First-principles data

* Au4Ag2ZnCd in I4/mmm: hybrid DFT (HSE06) (remark: doubtful: the cell and its end members may not have kept one structure) E_mix (ref. Au2AgZn and Au2AgCd, both P4/mmm) 16.88 meV atom⁻¹